Calculated properties

At the MACE-MPA-0 (machine-learned potential) level, a neutral Sn vacancy in YPdSn in P31m (27-atom cell, from the pure elements) shows a defect formation energy of 2.25 eV.

According to PBEsol+D3(BJ), the (010) surface of lithium azide (LiN3) in C2/m (6.6 Å film) has an ionization potential of 5.92 eV.

At the r2SCAN level, the (100) surface of Ga5P3As2 in C2 (4.4 Å film) shows a mean distance to the nearest neighbour of 2.528 Å, a distance between the film's outermost nuclei of 3.832 Å and a shortest distance between two atoms of 2.475 Å.

At the r2SCAN level, substitutional zinc on the gold site in AgAu₂In₂Sn in P4̄m2, tetragonal (site fraction 1/8) shows a lattice constant a of 4.645 Å, a lattice constant c of 6.397 Å, a mean distance from the doped site to its 8 nearest neighbours of 2.777 Å and a change in volume per atom of -0.679 %.

According to HSE06, Co₂Ru in Immm, orthorhombic has a density of states within about 0.4 eV of the Fermi level of 0.747 states/eV per atom.

At the PET-OMAD-S (machine-learned potential) level, ordered Mg₀.₂₅Cd₀.₇₅S₀.₂₅Se₀.₇₅ in Pm, monoclinic shows an energy of formation of -0.74 eV per atom.

According to PBEsol+U, the (110) surface of GdCu2In in Fm-3m (9.3 Å film) has a net moment of 1.84 μB per atom.

At the WC level, the (110) surface of Pt2Cu3 in P42/m (8.2 Å film) shows a density of states within about 0.2 eV of the Fermi level of 0.641 states/eV per atom.

At the r2SCAN level, As₂Ta(001) surface in I4/mmm, tetragonal (8.5 Å thick film) shows a density of states within about 0.2 eV of the Fermi level of 0.487 states/eV per atom.

At the HSE06 level, Ag₂CrF₈Ga(010) surface in Cmmm, orthorhombic (3.8 Å thick film) shows a calculated band gap of 4.19 eV.

At the PBEsol level, a neutral nitrogen vacancy (next to 4 In) in AlAsIn₂N₂ in P3m1, trigonal (simulation box of 24 atoms) shows a density of states within about 0.4 eV of the Fermi level of 0.171 states/eV per atom.

At the r2SCAN level, neutral antisite nickel on the iron sublattice (site 2 of 3) in Fe₇Ni in I4/mmm, tetragonal (32-atom supercell, Fe-rich conditions) shows a defect formation energy of 0.34 eV.

At the rVV10 level, a free-standing 2D crystal of Cl₄OOsTl in C2/m, monoclinic (number of layers: 2) (remark: doubtful) shows a cleavage energy of 0.38 J/m².

At the SevenNet-0 (machine-learned potential) level, Ge₂N₄Sn in R3m, rhombohedral shows a volume of 11.5 Å³ per atom.

According to HSE06, CoIr(010) surface in Pnma, orthorhombic (8.4 Å thick film) has a net moment of 1.43 μB per atom.

At the r2SCAN-L level, Ag substituting for Zn (site 1 of 3) in CaZn11 in I41/amd (1 in 22) (remark: doubtful: it includes the strain energy of another functional's geometry) shows a substitution energy of -0.23 eV.

At the SevenNet-l3i5 (machine-learned potential) level, ZrTiAg in P4/nmm shows a volume of 19.3 Å³ per atom.

According to WC, In₂Mg₇(0001) surface in P3̄1m, trigonal (7.8 Å thick film) has a calculated band gap of 0.00 eV.

At the r2SCAN+rVV10 level, substitutional titanium on the cadmium site in zincblende CdSe (site fraction 1/16) shows a net spin moment of the cell of 1.926 μB and a largest spin moment on one atom of 1.513 μB.

According to SevenNet-l3i5 (machine-learned potential), substitutional gallium on the boron site in BPt₆SbSr₂ in R3̄m, rhombohedral (site fraction 1/4) has a substitution energy of -0.91 eV.

According to TASK, neutral antisite niobium on the nickel sublattice (site 3 of 3) in NbNi₇ in P6̄m2, hexagonal (simulation box of 24 atoms) (remark: doubtful: the average over energy may be far from the value at the Fermi level itself, and can even change the other way) has a density of states within about 0.4 eV of the Fermi level of 0.953 states/eV per atom.

At the PBEsol level, AgGaMgPt(110) surface in F4̄3m, cubic (8.9 Å thick film) shows a density of states within about 0.2 eV of the Fermi level of 0.349 states/eV per atom.

According to BLYP+D3(BJ), I₆KLaNa₂ in R3, rhombohedral has a volume of 39.9 Å³ per atom.

According to PBEsol, HfNi₂Si₃Ti₂ in Pm, monoclinic has a density of states within about 0.4 eV of the Fermi level of 0.839 states/eV per atom.